optB88-vdW predicts that HfO in P-62m (-3% uniaxial strain along [11-20]) (remark: doubtful: the gap is so narrow that the bands may be crossed or inverted) has a computed minimum vertical band gap of 0.232 eV. r2SCAN+rVV10 predicts that ZrS2 in P63mc (-1% biaxial strain in the (0001) plane) has a V/N of 23 Å³/atom.